First-principles data

Crystal & Case & Method & Remark & Result \\
\hline
GaI$_3$ adsorbed on hydroxylated α-Al$_2$O$_3$(0001) with 15.3 × 10¹⁴ bridging OH per cm² & coverage 0.73 per nm², intact & HSE06-D3//r2SCAN+rVV10 & not checked against measurements; counts from the monomer, though the vapour can be largely dimers & adsorption energy, defined as E(adsorbate/surface) − E(surface) − E(free adsorbate) -2.13 eV \\
HF adsorbed on Ru(0001) precovered with 9.8 O per nm² & 1.02 nm² cell & optB88-vdW//rev-vdW-DF2 & the same calculation in rev-vdW-DF2 missed its lab check on clean surfaces & energy of adsorption (negative = exothermic) -0.48 eV \\
AlMe2(OiPr) adsorbed on bare α-quartz SiO2(0001), closed by siloxane bridges & coverage 0.70 per nm², intact & RPBE-D3//r2SCAN+rVV10 & not checked against measurements; counts from the monomer, though the vapour can be largely dimers & adsorption energy, defined as E(adsorbate/surface) − E(surface) − E(free adsorbate) -0.72 eV \\
HfCl4 adsorbed on hydroxylated monoclinic HfO2(-111), with 2.3 terminal OH and 2.3 bridging OH per nm² & coverage 0.76 per nm², intact & RPA+rSE@PBEsol//r2SCAN+rVV10 & not checked against measurements; partly dissociated, with a bond stretched by over 18%; at best metastable, as a reacted form is lower in r2SCAN+rVV10; a bond of the surface opens & adsorption energy, defined as E(adsorbate/surface) − E(surface) − E(free adsorbate) -3.17 eV \\
ClF3 adsorbed on hydroxylated monoclinic ZrO2(-111), with 4.5 bridging OH per nm² & coverage 0.75 per nm², intact & RPBE-D3//r2SCAN+rVV10 & not checked against measurements; at best metastable, as a reacted form is lower in r2SCAN+rVV10 & adsorption energy, defined as E(adsorbate/surface) − E(surface) − E(free adsorbate) -1.23 eV \\
NH adsorbed on bare Ir(111) & coverage 0.98 per nm², intact & rev-vdW-DF2 & the same calculation in r2SCAN+rVV10 missed its lab check & adsorption energy, defined as E(adsorbate/surface) − E(surface) − E(free adsorbate) -4.70 eV \\
TiF$_3$ adsorbate on the N/Ti-terminated TiN(100) facet & - & RPBE//rev-vdW-DF2 & the same calculation in rev-vdW-DF2 missed its lab check & energy of adsorption (negative = exothermic) -1.50 eV; formation energy (reference species: Ti(s), HF(g), H$_2$(g)) -4.87 eV \\
SiHCl3 adsorbed on β-Si3N4(0001) with 6.0 F and 6.0 NH per nm² & coverage 0.67 per nm², intact & ωB97M-V//r2SCAN+rVV10 & not checked against measurements & adsorption energy, defined as E(adsorbate/surface) − E(surface) − E(free adsorbate) -0.50 eV \\
atomic bromine on the bare RuAl(110) surface & coverage 1.00 per nm² & rev-vdW-DF2 & the same calculation in r2SCAN+rVV10 missed its lab check & adsorption energy, defined as E(adsorbate/surface) − E(surface) − E(free adsorbate) -3.41 eV; binding energy relative to ½ Br$_2$ (negative = more stable than ½ Br$_2$) -2.17 eV \\
Ti(NMe2)4 adsorbed on Mo(110), with half a layer of O in threefold hollows (2×1) & coverage 0.89 per nm², intact & rev-vdW-DF2 & not checked against measurements; at best metastable, as a reacted form is lower in r2SCAN+rVV10 & adsorption energy, defined as E(adsorbate/surface) − E(surface) − E(free adsorbate) -1.72 eV \\
MoO2Cl2 adsorbed on Si-terminated tetragonal MoSi2(112) precovered with 16.9 Si per nm² & 1.24 nm² cell & RPBE//rev-vdW-DF2 & the same calculation in rev-vdW-DF2 missed its lab check on clean surfaces; the surface itself rearranges; the layer rearranges into a lower form than its reference; the layer has a lower arrangement that the search missed & energy of adsorption (negative = exothermic) -0.96 eV \\
SiMe3(NHSiMe3) adsorbed on hydroxylated rutile SnO2(110), with 4.7 terminal OH and 4.7 bridging OH per nm² & coverage 0.78 per nm², intact & ωB97M-V//r2SCAN+rVV10 & not checked against measurements; depends on the slab's thickness & adsorption energy, defined as E(adsorbate/surface) − E(surface) − E(free adsorbate) -0.83 eV \\
AsH$_3$ adsorbed on H-terminated Si(111), with one H on each top Si atom & coverage 0.87 per nm², intact & r2SCAN+rVV10 & not checked against measurements & adsorption energy, defined as E(adsorbate/surface) − E(surface) − E(free adsorbate) -0.13 eV \\
Al(acac)(CH3)2 adsorbed on Rh(111) & acac: acetylacetonate & rev-vdW-DF2 & this method missed its lab check; a bond is so stretched that an adsorbate may be little more than its pieces; some starts fell apart, so it may be short-lived & energy of adsorption (negative = exothermic) -2.18 eV; formation energy relative to Al(s), CH$_4$(g), H$_2$O(g) and H$_2$(g) 2.49 eV \\